r2SCAN with a full core hole predicts that an O atom (neighbours In at 2.05 Å (which has 5 O), In at 2.25 Å (5 O), In at 2.27 Å (5 O), In at 2.32 Å (6 O)) in amorphous multicomponent oxide with In, Ga and Zn cations in a mole ratio of 3:1:1 (quenched structure 1, no defects, broadening of 1 eV, energy axis shifted so the ZnO peak matches experiment) (remark: not checked against measurements; a learned potential made the glass) has a peak cross-section of the O K-edge absorption (1st of 3 peaks) of 1.14 Mb, a peak cross-section of the O K-edge absorption (2nd of 3 peaks) of 0.86 Mb and a peak cross-section of the O K-edge absorption (3rd of 3 peaks) of 0.42 Mb.